r²SCAN gives a Zn atom (bonded to 4 O; 3.65 Å from the defect) at an O vacancy (charge +2; the missing O was bonded to 1 In, 1 Ga and 1 Zn; nearest metals Zn at 2.3 Å, In at 2.6 Å, Ga at 2.7 Å, Zn at 3.2 Å and In at 3.4 Å) in amorphous form of InGaZnO$_{4}$ (remark: such values missed their lab check; a learned potential made the glass) an electric quadrupole interaction constant C_Q(⁶⁷Zn) of 16.0 MHz and an EFG asymmetry parameter η of 0.49. r²SCAN predicts that a Zn atom (bonded to 4 O; to 5 O without the defect; 2.01 Å from the defect) at an O vacancy holding one H (charge -1; as H on metal; the missing O was bonded to 1 Ga and 3 Zn; nearest metals Ga at 1.7 Å, Zn at 2.0 Å, Zn at 2.7 Å, Zn at 3.1 Å and Zn at 3.2 Å) in amorphous In-Ga-Zn oxide (In:Ga:Zn = 1:3:6) (remark: such values missed their lab check; a learned potential made the glass; it may ionize in a larger cell; metals trap two of the electrons, and in HSE06 such forms are almost never as stable as charge +1; the sign means little, as η is near 1) has an electric quadrupole interaction constant C_Q(⁶⁷Zn) of -31.1 MHz and an EFG asymmetry parameter η of 0.93. HSE06 on r2SCAN geometries gives a Zn atom (bonded to 4 O; 3.43 Å from the defect) at interstitial H (charge -1; as a hydroxyl; nearest metals Zn at 2.3 Å, Zn at 2.3 Å, Zn at 2.5 Å, In at 2.6 Å and Ga at 2.7 Å) in amorphous indium gallium zinc oxide with an atomic ratio of In:Ga:Zn = 5:1:6 (remark: such values missed their lab check; a learned potential made the glass; it may ionize in a larger cell; metals trap two of the electrons, and in HSE06 such forms are almost never as stable as charge +1; includes a lasting rearrangement of the glass) an electric quadrupole interaction constant C_Q(⁶⁷Zn) of 31.5 MHz. HSE06 on r2SCAN geometries predicts that a Zn atom (bonded to 4 O; 2.46 Å from the defect) at interstitial H (charge -1; as H on metal; nearest metals Zn at 1.7 Å, In at 1.8 Å, Zn at 2.5 Å, In at 2.8 Å and Zn at 3.3 Å) in amorphous In-Zn oxide (In:Zn = 1:1) (remark: such values missed their lab check; a learned potential made the glass; usually not the lowest form at this charge; the sign means little, as η is near 1) has an electric quadrupole interaction constant C_Q(⁶⁷Zn) of -19.1 MHz. LAK on r2SCAN geometries gives a Zn atom (bonded to 4 O; 3.68 Å from the defect) at an O vacancy (charge 0; the missing O was bonded to 2 Ga and 1 Zn; nearest metals Ga at 1.4 Å, Ga at 1.4 Å, Zn at 2.1 Å, In at 3.1 Å and Zn at 3.2 Å) in amorphous indium gallium zinc oxide with an atomic ratio of In:Ga:Zn = 1:1:2 (remark: such values missed their lab check; a learned potential made the glass) an electric quadrupole interaction constant C_Q(⁶⁷Zn) of 18.2 MHz. HSE06 on r2SCAN geometries predicts that a Zn atom (bonded to 5 O; to 6 O without the defect; 2.54 Å from the defect) at an O vacancy (charge +2; the missing O was bonded to 1 In and 3 Zn; nearest metals Zn at 2.2 Å, In at 2.3 Å, Zn at 2.5 Å, Zn at 2.5 Å and Zn at 3.4 Å) in amorphous In-Ga-Zn oxide (In:Ga:Zn = 3:1:2) (remark: such values missed their lab check; a learned potential made the glass) has an electric quadrupole interaction constant C_Q(⁶⁷Zn) of 27.5 MHz. r²SCAN gives a Zn atom (bonded to 4 O; 3.98 Å from the defect) at an O vacancy (charge 0; the missing O was bonded to 3 In and 1 Ga; nearest metals Ga at 1.6 Å, In at 1.9 Å, In at 2.4 Å, In at 2.4 Å and Ga at 3.5 Å) in amorphous indium gallium zinc oxide with an atomic ratio of In:Ga:Zn = 2:1:2 (remark: such values missed their lab check; a learned potential made the glass) an electric quadrupole interaction constant C_Q(⁶⁷Zn) of 24.8 MHz and an EFG asymmetry parameter η of 0.29. HSE06 on r2SCAN geometries predicts that a Zn atom (bonded to 4 O at 1.89 to 2.19 Å) in amorphous InZnO_x (In/Zn = 1/3) (defect-free, melt-quenched sample 2) (remark: such values missed their lab check; a learned potential made the glass) has an electric quadrupole interaction constant C_Q(⁶⁷Zn) of 29.0 MHz. HSE06 on r2SCAN geometries gives a Zn atom (bonded to 4 O; 2.63 Å from the defect) at an O vacancy holding two H (charge +2; as one H on metal and a hydroxyl; the missing O was bonded to 1 Ga and 3 Zn; nearest metals Ga at 1.9 Å, Zn at 1.9 Å, Zn at 2.1 Å, Zn at 2.8 Å and Zn at 3.3 Å) in amorphous GaZnO_x (Ga/Zn = 1/2) (remark: such values missed their lab check; a learned potential made the glass) an electric quadrupole interaction constant C_Q(⁶⁷Zn) of 13.6 MHz. LAK on r2SCAN geometries predicts that a Zn atom (neighbours O at 1.94, 1.96 and 2.24 Å; H at 1.61 Å; nearest metal Zn at 2.57 Å; 1.61 Å from the defect) at interstitial H (charge -1; as H on metal; nearest metals Zn at 1.6 Å, Zn at 2.0 Å, Ga at 2.5 Å, In at 3.2 Å and In at 3.2 Å) in amorphous In-Ga-Zn oxide (In:Ga:Zn = 4:2:3) (remark: such values missed their lab check; a learned potential made the glass; usually not the lowest form at this charge) has an electric quadrupole interaction constant C_Q(⁶⁷Zn) of 34.0 MHz and an EFG asymmetry parameter η of 0.64. r²SCAN predicts that a Zn atom (bonded to 4 O at 1.97 to 2.04 Å) (the lower in coupling of 2 such) in amorphous In-Zn oxide (In:Zn = 1:2) (defect-free, quenched sample 2) (remark: such values missed their lab check; a learned potential made the glass) has an electric quadrupole interaction constant C_Q(⁶⁷Zn) of -10.5 MHz and an EFG asymmetry parameter η of 0.71. HSE06 on r2SCAN geometries gives a Zn atom (bonded to 4 O; 2.61 Å from the defect) at interstitial H (charge -1; as H on metal; nearest metals Ga at 1.6 Å, Zn at 2.6 Å, Zn at 2.9 Å, Zn at 3.0 Å and Zn at 3.0 Å) in amorphous In-Ga-Zn oxide (In:Ga:Zn = 1:1:4) (remark: such values missed their lab check; a learned potential made the glass; usually not the lowest form at this charge) an electric quadrupole interaction constant C_Q(⁶⁷Zn) of -24.6 MHz. HSE06 on r2SCAN geometries gives a Zn atom (bonded to 4 O; 2.60 Å from the defect) at interstitial H (charge -1; as a hydroxyl; nearest metals Zn at 2.5 Å, Zn at 2.5 Å, Zn at 2.6 Å, Zn at 2.6 Å and Zn at 3.1 Å) in amorphous GaZnO_x (Ga/Zn = 1/5) (remark: such values missed their lab check; a learned potential made the glass; metals trap two of the electrons, and in HSE06 such forms are almost never as stable as charge +1; includes a lasting rearrangement of the glass) an electric quadrupole interaction constant C_Q(⁶⁷Zn) of 29.0 MHz. r²SCAN predicts that a Zn atom (bonded to 5 O; 3.94 Å from the defect) at an O vacancy holding one H (charge +1; as H on metal; the missing O was bonded to 3 Ga; nearest metals Ga at 1.7 Å, Ga at 1.9 Å, Ga at 2.0 Å, Zn at 3.5 Å and Zn at 3.5 Å) in amorphous In-Ga-Zn oxide (In:Ga:Zn = 1:3:2) (remark: such values missed their lab check; a learned potential made the glass) has an electric quadrupole interaction constant C_Q(⁶⁷Zn) of -11.6 MHz and an EFG asymmetry parameter η of 0.38. r²SCAN gives a Zn atom (bonded to 4 O; 3.75 Å from the defect) at an O vacancy holding one H (charge +1; as H on metal; the missing O was bonded to 3 In and 1 Ga; nearest metals Ga at 2.1 Å, In at 2.2 Å, In at 2.3 Å, In at 2.6 Å and Zn at 3.6 Å) in amorphous indium gallium zinc oxide with an atomic ratio of In:Ga:Zn = 3:2:1 (remark: such values missed their lab check; a learned potential made the glass) an electric quadrupole interaction constant C_Q(⁶⁷Zn) of 24.5 MHz and an EFG asymmetry parameter η of 0.32. r2SCAN with semicore states gives a Zn atom (bonded to 4 O at 1.92 to 2.03 Å) in amorphous indium gallium zinc oxide with an atomic ratio of In:Ga:Zn = 2:2:1 (defect-free, melt-quenched sample 8) (remark: such values missed their lab check; a learned potential made the glass) an electric quadrupole interaction constant C_Q(⁶⁷Zn) of 16.1 MHz.